We ran PET-OMat-S (machine-learned potential) on CHf2N4NbTa2 (Cm) and found that its average volume per atom is 11.4 Å³/atom. Experimentally, HgTe (F-43m) has an electron affinity of 5.5 eV. We ran GGA-PBE on the (1 1 0) surface plane of zinc blende mercury(II) telluride (film thickness 7.1 Å) and found that its electron affinity is 4.27 eV. When the (0 0 1) surface plane of Hf2N3Nb (Immm) (film thickness 19.0 Å) is calculated with GGA-PBEsol, the N(E) within ~0.2 eV of EF is 0.406 states/eV per atom. When a two-dimensional crystal of ordered W0.5Mo0.5Se2 is calculated with HSE (remark: doubtful: the step to a band edge, which was taken from another method's bands, may not hold here), the calculated electronic band gap is 0.33 eV. We ran r²SCAN on aluminum substituting for silicon (AlSi) (next to 3 Ge, 5 Mo and 2 Si) in GeMo3Si5 (Fmm2) (substituted fraction x = 1/15) and found that its lattice parameter a is 4.556 Å, its b-axis lattice constant is 13.67 Å, its lattice constant c is 7.926 Å, its average nearest-neighbor distance at the 10-coordinate dopant site is 2.656 Å and its ΔV/V (per-atom volumes) is 0.565 %. We ran WC on Zn4SnGeSi2N8 (P1) and found that its E_f is -0.65 eV/atom. We ran HSEsol on Ge2MoSi4W2 (C2) and found that its calculated electronic band gap is 0.30 eV. When cobalt substituting for ruthenium (CoRu) in orthorhombic ruthenium diboride (substituted fraction x = 1/16) is calculated with GGA-PBEsol, the lattice parameter a is 2.849 Å, the b-axis lattice constant is 4.608 Å, the lattice constant c is 4.009 Å, the average nearest-neighbor distance at the 8-coordinate dopant site is 2.114 Å and the ΔV/V (per-atom volumes) is -0.778 %. When O4TiW (Cmmm) is calculated with GGA-PBE, the lattice parameter a is 6.685 Å, the b-axis lattice constant is 6.926 Å, the lattice constant c is 2.875 Å, the theoretical density is 7.378 g cm⁻³, the mean nearest-neighbour (NN) spacing is 1.992 Å and the shortest interatomic distance d_min is 1.973 Å. We ran GGA-PBE on a neutral iridium interstitial (Ir(i)) in IrPtSi2 (P21/m) (pure-element reservoirs, 32-atom supercell) and found that its formation energy is 2.39 eV. We ran PET-OMat-S (machine-learned potential) on a neutral Y vacancy in EuY2Se4 (I-42d) (28-atom cell, from the pure elements) and found that its formation energy is 4.48 eV. When Ba2SnO4 (I4/mmm) is calculated with HSE06@PBE, the calculated Eg^dir is 4.277 eV. When Au substituting for Cu in fluorite-type Al2Cu (Fm-3m) (1 in 8) is calculated with GGA-PBEsol, the N(E) within ~0.4 eV of EF is 0.277 states/eV per atom. When the (0 1 0) surface plane of GeN4Si2 (P21/m) (film thickness 5.9 Å) is calculated with LDA, the electron affinity is 4.76 eV. Experiment gives bulk CdF2 (Fm-3m) a band gap of 8.0 eV (approximate). When the (1 1 1) surface plane of cubic cadmium difluoride (film thickness 19.0 Å) is calculated with GGA-PBE, the calculated electronic band gap is 2.96 eV. When a neutral P vacancy (site 2 of 2) in In2NP (R3m) (32-atom cell) is calculated with GGA-PBE, the avg. 1NN radial relaxation around the defect (+ outward, − inward) is -0.093 Å and the maximum host-atom displacement is 0.288 Å. We ran GGA-PBE on the (1 0 0) surface plane of yttrium orthotantalate (YTaO4) (P21) (film thickness 15.5 Å) and found that its electron affinity is 3.71 eV. We ran r²SCAN on a neutral Ga interstitial in InGa2AlAs4 (R3m) (32-atom cell, from the pure elements) (remark: doubtful: it includes the strain energy of another functional's geometry) and found that its formation energy is 2.62 eV. When a two-dimensional crystal of SeTeV (P-3m1) (1 ML) is calculated with LDA (remark: doubtful), the work function φ is 5.52 eV. We ran HSE06@PBE on the (11-20) surface plane of Al2CS (P3m1) (film thickness 3.4 Å) and found that its calculated Eg^dir is 3.123 eV. When iridium substituting for platinum (IrPt) in half-Heusler GePtTi (substituted fraction x = 1/8) is calculated with r²SCAN (remark: doubtful: the moment doesn't fit the electron count, so bands are partly filled on this k-mesh), the total spin magnetic moment of the cell is 0.778 μ_B and the largest atomic spin magnetic moment is 0.099 μ_B. When the (0 0 1) surface plane of O6Si2SnZn (C2/c) (film thickness 5.1 Å) is calculated with GGA-PBEsol, the electron affinity is 2.84 eV. We ran GGA-PBE on PtSe4Ti (P-3m1) and found that its N(E) within ~0.4 eV of EF is 0.300 states/eV per atom. When the (0 1 0) surface plane of NiPdSi2 (Pmn21) (film thickness 10.9 Å) is calculated with LDA, the work function φ is 4.84 eV. Experiment gives NiSi2 (Fm-3m) a work function of 5.03 eV. We ran GGA-PBE on the (1 1 1) surface plane of fluorite-type nickel disilicide (film thickness 12.6 Å) and found that its work function φ is 4.59 eV. When the (1 1 0) surface plane of silver indium ditelluride (AgInTe2) (I-42d) (film thickness 7.0 Å) is calculated with GGA-PBE, the ionization potential (IP) is 5.24 eV. We ran r²SCAN on the (1 0 0) surface plane of CMo2NTa2 (I-4m2) (film thickness 6.5 Å) and found that its surface energy is 2.17 J m-2. When MoSeTe (Pmn21) is calculated with r2SCAN+D3(BJ), the average volume per atom is 24.0 Å³/atom. Experimentally, ZnO (P63mc) has an ionisation energy of 8 eV (approximate). When the (1 0 0) surface plane of BCT-zinc monoxide (film thickness 11.1 Å) is calculated with WC, the ionization potential (IP) is 5.67 eV. We ran rSCAN on the (11-20) surface of AlB2-type TaB2 (P6/mmm) (4.6 Å film) and found that its N(E) within ~0.2 eV of EF is 0.296 states/eV per atom. When the (11-20) surface plane of Al2Co2Ga (P3m1) (film thickness 6.0 Å) is calculated with GGA-PBEsol, the surface energy is 1.91 J m-2. We ran PBE0@PBE on the (0001) surface of SiGe (R-3m) (19.4 Å film, hydrogen-capped) and found that its ionization potential (IP) is 5.19 eV.